Computed values

Q: What does HSE06 (partly with r2SCAN force constants) + T-matrix and Boltzmann transport give for beryllium substituting for silicon in beta-Si3N4 (direction-averaged, q = -2, n_def = 1e20 cm⁻³, carrier-phonon scattering not included) (remark: the same calculation in r2SCAN missed its lab check on dopants that give free carriers; the defect's scattering is probably a little low; the change in the bonds probably reaches beyond the atoms calculated; this method makes the pure crystal's conductivity far too high)?
A: The extra thermal resistivity at T = 300 K is 1.4 m K/kW.